DFT results

Formula	Space group	Theory	E_f [eV per atom]
CTc7	R-3	r²SCAN	0.01
KTiAs	P4/nmm	r²SCAN	-0.71
MgNb2O4	Pmma	r2SCAN+rVV10	-2.78
O7SnTi3	P-1	r²SCAN	-2.94
GeSi	P-3m1	HSE	0.03
ScSeTe	P-1	r²SCAN	-1.39
HfMg2Zr2	I4/mmm	r²SCAN	-0.03
BaCeSb2	R-3m	r2SCAN+rVV10	-1.21